First-principles data

With r2SCAN+rVV10, we obtain for a C atom (in C10H24N3W; bonded to N and 3 C; one of 2 alike) of the adsorbed product of the step O-H* + W(NtBu)2(NMe2)2 → O-W(NtBu)2(NMe2)* + HNMe2 on hydroxylated (0001) surface of α-Al2O3 with a bridging OH density of 15.3 nm⁻² (surface coverage 0.73 nm⁻²) (remark: the product may have lower forms) a bond length d(C-N) of 1.44 Å, a shortest C-C bond distance of 1.53 Å, a d_max(C–C) of 1.54 Å and a Δz above the uppermost heavy atom of the adsorbate-free surface of 3.5 Å.
With r2SCAN+rVV10, we obtain for a C atom (bonded to N and 2 C; one of 2 alike) of intact adsorbed benzotriazole on ZrO2(-111) (monoclinic, clean surface) (surface coverage 0.75 nm⁻²) a bond length d(C-N) of 1.37 Å, a shortest C-C bond distance of 1.40 Å, a d_max(C–C) of 1.41 Å and a Δz above the uppermost heavy atom of the adsorbate-free surface of 1.8 Å.
With r²SCAN, we obtain for the N_Ge–C_Ge pair in diamond-cubic Ge (charge state -3, C1 symmetry, experimental lattice parameters) a d(C–N) at the defect (64-atom host supercell, 1 k-point) of 1.234 Å and a total spin magnetic moment of 0 Bohr magnetons.
With RPBE at r2SCAN's lattice, we obtain for the N_O–C_O pair in monoclinic Ga2O3 (charge state +1, 3-fold coordinated O site, C1 symmetry) a bond length r(C–N) in the defect centre of 1.306 Å.